Simulation summary

trigonal HfCrSb₂ (space group P3̄m1, trigonal), (0001) in-plane biaxial strain of -1%
functional: DFT-PBEsol
volume: 21.5 Å³ per atom

TiTaO4 (space group P-4m2), on the lattice of YTaO4
functional: DFT-r2SCAN
density of states within about 0.2 eV of the Fermi level: 0.326 states/eV per atom
spin polarisation near the Fermi level: 83.02 %
largest spin moment on one atom: 0.609 μB

tetragonal Ir₂Pd (space group I4/mmm, tetragonal), uniaxially strained by -1% along [001]
functional: DFT-PBE
volume: 14.7 Å³ per atom

rhombohedral ScCuF₄ (space group R3̄m, rhombohedral)
functional: PET-MAD-S 1.6+D3(BJ) (machine-learned potential)
volume: 11.5 Å³ per atom